Calculated properties

crystal; symmetry; theory; remark; energy of mixing from TiAu and HfAu in the Pmma structure [meV/atom]
Au4 Hf3 Ti1; Fmm2; HSE06; doubtful: the cell and its end members may not have kept one structure; -72.52